Simulation summary

formula; symmetry; system; theory; remark; result
orthorhombic MgCdZn2O4; Amm2, no. 38; +1.5% uniaxial strain along [010], other dimensions held; MACE-MPA-0+D3(BJ) (machine-learned potential); -; "total energy per atom referenced to zero strain 1.189 meV atom⁻¹; uniaxial stress (tension positive) 1.844 GPa"
orthorhombic HgZn4Se4Te; Imm2, no. 44; +1.2% biaxial strain in the (001) plane; Stillinger-Weber (force field); -; "total energy per atom referenced to zero strain 2.259 meV atom⁻¹; mean in-plane stress (negative in compression) 1.180 GPa"
ZnGaAlO4; R3m; +1.12% shear strain between [11-20] and [1-100]; PET-OMat-S (machine-learned potential); -; "total energy per atom referenced to zero strain 0.223 meV atom⁻¹; shear stress component 0.557 GPa"
monoclinic AuCu2AsSe3S; Cm, no. 8; +3% uniaxial strain along [001], other dimensions held; PET-OMAD-S (machine-learned potential); -; "total energy per atom referenced to zero strain 4.760 meV atom⁻¹; uniaxial stress (tension positive) 2.318 GPa"
trigonal TaV2MoCN3; P3m1, no. 156; +2.4% biaxial strain in the (0001) plane; BLYP; doubtful: it includes the strain energy of another functional's geometry; total energy per atom referenced to zero strain -9.146 meV atom⁻¹
Al6ScInN8; R-3m; +1% biaxial strain in the (0001) plane; PET-OMAD-S+D3(BJ) (machine-learned potential); -; "total energy per atom referenced to zero strain 3.553 meV atom⁻¹; mean in-plane stress (negative in compression) 6.271 GPa"
rhombohedral Mg6As3Bi; R-3m, no. 166; +1.5% biaxial strain in the (0001) plane, other dimensions held; PET-OMat-S (machine-learned potential); -; "total energy per atom referenced to zero strain 3.605 meV atom⁻¹; mean in-plane stress (negative in compression) 1.455 GPa"
tetragonal Sr2HfSnO6; I4/m, no. 87; +2% uniaxial strain along [110], other dimensions held; r2SCAN; -; "total energy per atom referenced to zero strain 4.684 meV atom⁻¹; uniaxial stress (tension positive) 5.440 GPa"
tetragonal Ba2TiZrO6; P4/mmm, no. 123; -2% uniaxial strain along [100]; r2SCAN; -; "total energy per atom referenced to zero strain 4.831 meV atom⁻¹; uniaxial stress (tension positive) -5.648 GPa"
germanium carbide (GeC); -; ultrathin sheet, -0.8% uniaxial strain along a shortest lattice vector; PET-MAD-S 1.6 (machine-learned potential); -; "total energy per atom referenced to zero strain 1.176 meV atom⁻¹; uniaxial stress (tension positive) -1.117 N/m"
monoclinic Mg3CdZn4O8; Pm, no. 6; +2% uniaxial strain along [001], other dimensions held; SevenNet-l3i5 (machine-learned potential); -; "total energy per atom referenced to zero strain 3.204 meV atom⁻¹; uniaxial stress (tension positive) 3.956 GPa"
hexagonal-diamond Ge; P63/mmc; +3.6% biaxial strain in the (10-10) plane, other dimensions held; GFN1-xTB (tight binding); -; "total energy per atom referenced to zero strain 28.35 meV atom⁻¹; mean in-plane stress (negative in compression) 4.670 GPa"